Crystal	Symmetry	Method	Remark	Total energy minus that of the P3m1 configuration in which 7% of pairs are unlike [meV atom⁻¹]
W2SeTe3	P-3m1	PET-OMat-S (machine-learned potential)	doubtful: it includes the strain energy of another functional's geometry	-0.223